Within AM05, CdAg2SiSe4 [Pmn2_1, no. 31] is found to have an electron effective mass of 0.09 m_e.
AgSc3Y2Se8 [R3m, no. 160] was studied in HSE06 hybrid DFT, where its lowest optical phonon at the zone centre (negative if imaginary) equals 57.21 cm⁻¹.
Within DFT (PBEsol), Bi2Cr3 [R-3m, no. 166] is found to have an elastic constant C33 of 167.4 GPa, an elastic constant C44 of 49.01 GPa, a Poisson's ratio (Hill average) of 0.302, a longitudinal speed of sound in a polycrystal of 3.555 km/s, a transverse speed of sound in a polycrystal of 1.894 km/s and an elastic Debye temperature of 240.9 K.
In2CaSe4 [Fd-3m, no. 227] was studied in HSE06 hybrid DFT, where its electron effective mass equals 0.16 m_e.
Within r2SCAN meta-GGA, Au3Al [P63/mmc] is found to have a formation energy of -0.2 eV/atom.
Si2C3 [I-4m2, no. 119] (P = 2.5 GPa) was studied in PET-OMat-S (machine-learned potential), where its volume equals 9 Å³/atom.
SnZn4SiO8 [F-43m, no. 216] was studied in r2SCAN meta-GGA, where its theoretical smallest direct gap equals 2.096 eV.
Within DFT (PBEsol), InYN2 [I4_1/amd, no. 141] is found to have a theoretical smallest direct gap of 1.411 eV.
TaCr2Mn [F-43m] was studied in DFT (PBEsol), where its elastic constant C44 equals 82.40 GPa, its Poisson's ratio (Hill average) equals 0.314, its longitudinal speed of sound in a polycrystal equals 6.021 km/s, its transverse speed of sound in a polycrystal equals 3.137 km/s and its elastic Debye temperature equals 449.9 K.
KNaSeS [P3m1, no. 156] was studied in HSE06 hybrid DFT, where its volume equals 29 Å³/atom.
Within DFT (PBEsol), Cu3Pt2 [C2/m, no. 12] is found to have a bulk modulus of 213 GPa.
Within GW (G0W0 from r²SCAN), BiLaNa2TeS3 [Pm, no. 6] (uniaxial strain ∥ [001]: +1%) is found to have a theoretical band gap of 2.8 eV.